indium(III) nitride (InN) in P63mc, deformation-type intrinsic stacking fault (I2) on (0001), with 2×10²⁰ free electrons per cm³ by HSE06 on r2SCAN geometries (remark: not checked against measurements) -> fault energy 97.8 mJ/m²
scandium trialuminide (Al3Sc) in Pm-3m, superlattice intrinsic stacking fault on the (111) plane, with a shift of 1/3[-1-12], under 2% tensile biaxial strain in the plane by RPBE on r2SCAN geometries (remark: the same calculation in r2SCAN missed its lab check) -> fault energy 125 mJ/m²
magnesium metal (Mg) in P63/mmc, I1 stacking fault on (0001) by DFT-r2SCAN (remark: not checked against measurements) -> fault energy 25.6 mJ/m², fault energy before relaxation 25.0 mJ/m²
SiC in P63mc, double Shockley stacking fault (5,1) on (0001), 6H polytype, Zhdanov numbers counted towards the Si face by PBEsol on r2SCAN geometries (remark: not checked against measurements) -> fault energy 24.3 mJ/m²
aluminum arsenide (AlAs) in F-43m, (110) APB, after sliding sideways from the ideal structure, under 3% tensile strain along the plane's normal, counting the work against that constant stress by DFT-r2SCAN (remark: not checked against measurements) -> fault energy 935 mJ/m²
platinum (Pt) in Fm-3m, (111) ESF by RPBE on r2SCAN geometries (remark: not checked against measurements) -> fault energy 281 mJ/m²
Zn in P63/mmc, coherent twin boundary on (10-11), after sliding sideways from the ideal structure by PBEsol on r2SCAN geometries (remark: not checked against measurements) -> fault energy 218 mJ/m²
vanadium (V) in Im-3m, CTB on (112), after sliding sideways from the ideal structure, under 2% tensile biaxial strain in the plane by LDA on r2SCAN geometries (remark: not checked against measurements) -> fault energy 232 mJ/m²
beryllium telluride (BeTe) in F-43m, CTB on (111), a rotation twin by LDA on r2SCAN geometries (remark: not checked against measurements) -> fault energy 5.0 mJ/m²
zinc(II) oxide (ZnO) in P63mc, I3 (T2) fault on the (0001) plane by HSE06 on r2SCAN geometries (remark: not checked against measurements) -> fault energy 81.7 mJ/m²
indium(III) arsenide (InAs) in F-43m, (110) APB, after sliding sideways from the ideal structure by HSE06 on r2SCAN geometries (remark: not checked against measurements; the cell has little or no gap) -> fault energy 434 mJ/m²
ZnCu in Pm-3m, (112) APB, with a shift of 1/2[11-1] by LDA on r2SCAN geometries (remark: the same calculation in r2SCAN missed its lab check) -> fault energy 127 mJ/m²
yttrium (Y) in P63/mmc, deformation-type intrinsic stacking fault (I2) on (0001) by RPBE on r2SCAN geometries (remark: not checked against measurements) -> fault energy 103 mJ/m²
zinc telluride (ZnTe) in F-43m, CTB on (111), a rotation twin, under 3% tensile strain along the plane's normal, counting the work against that constant stress by DFT-r2SCAN (remark: not checked against measurements) -> fault energy 7.4 mJ/m²
AlIr in Pm-3m, (110) APB, with a shift of 1/2[1-11], after sliding sideways from the ideal structure, under 2% compressive biaxial strain in the plane by DFT-r2SCAN (remark: this method missed its lab check) -> fault energy 516 mJ/m²
TaIr3 in Pm-3m, (001) APB, with a shift of 1/2[110] by RPBE on r2SCAN geometries (remark: the same calculation in r2SCAN missed its lab check) -> fault energy 596 mJ/m²
Zr in P63/mmc, I2 stacking fault on (0001), under 3% tensile strain along the plane's normal, counting the work against that constant stress by PBEsol on r2SCAN geometries (remark: not checked against measurements) -> fault energy 206 mJ/m²
gallium(III) nitride (GaN) in P63mc, I1 stacking fault on (0001), under 2% compressive biaxial strain in the plane by DFT-r2SCAN (remark: not checked against measurements) -> fault energy 22.2 mJ/m²
cadmium sulphide (CdS) in P63mc, inversion boundary (IDB* model) with (10-10) boundary plane, under 3% tensile strain along the plane's normal, counting the work against that constant stress by DFT-r2SCAN (remark: not checked against measurements) -> fault energy 79.8 mJ/m²
(111)-plane intrinsic stacking fault in a random GaAs0.25Sb0.75 solid solution with the zinc blende structure, without segregation by PBEsol on r2SCAN geometries (remark: the same calculation in r2SCAN missed its lab check) -> fault energy 44.1 mJ/m²
GaP in P63mc, prismatic stacking fault on (11-20), with a shift of 1/2[1-101] by PBEsol on r2SCAN geometries (remark: not checked against measurements) -> fault energy 499 mJ/m²
InSb in F-43m, extrinsic stacking fault on (111) by LDA on r2SCAN geometries (remark: not checked against measurements) -> fault energy 37.4 mJ/m²
BN in F-43m, intrinsic stacking fault on (111), with 2×10²⁰ free electrons per cm³ by HSE06 on r2SCAN geometries (remark: not checked against measurements) -> fault energy 218 mJ/m²
Rh in Fm-3m, intrinsic stacking fault on (111), under 3% tensile strain along the plane's normal, counting the work against that constant stress by DFT-r2SCAN (remark: not checked against measurements) -> fault energy 229 mJ/m²
Ta in Im-3m, coherent twin boundary on (112), after sliding sideways from the ideal structure, under 2% compressive biaxial strain in the plane by PBEsol on r2SCAN geometries (remark: not checked against measurements) -> fault energy 272 mJ/m²
gold (Au) in Fm-3m, CTB on (111) by PBEsol on r2SCAN geometries (remark: not checked against measurements) -> fault energy 15.4 mJ/m²
(111)-plane intrinsic stacking fault in a random In0.75Al0.25P solid solution with the zinc blende structure, without segregation by PBEsol on r2SCAN geometries (remark: the same calculation in r2SCAN missed its lab check) -> fault energy 15.7 mJ/m²
aluminum nitride (AlN) in P63mc, inversion boundary (IDB* model) with (11-20) boundary plane by LDA on r2SCAN geometries (remark: not checked against measurements) -> fault energy 308 mJ/m²
germanium (Ge) in Fd-3m, CTB on (111), under 2% tensile biaxial strain in the plane by DFT-r2SCAN (remark: not checked against measurements) -> fault energy 45.9 mJ/m²
Si in Fd-3m, extrinsic stacking fault on (111) by PBEsol on r2SCAN geometries (remark: not checked against measurements) -> fault energy 19.4 mJ/m²
nickel monoaluminide (NiAl) in Pm-3m, (110) APB, with a shift of 1/2[1-11], after sliding sideways from the ideal structure, under 3% tensile strain along the plane's normal, counting the work against that constant stress by RPBE on r2SCAN geometries (remark: the same calculation in r2SCAN missed its lab check) -> fault energy 365 mJ/m²
CdTe in F-43m, coherent twin boundary on (111), a rotation twin, under 3% tensile strain along the plane's normal, counting the work against that constant stress by DFT-r2SCAN (remark: not checked against measurements) -> fault energy 3.2 mJ/m²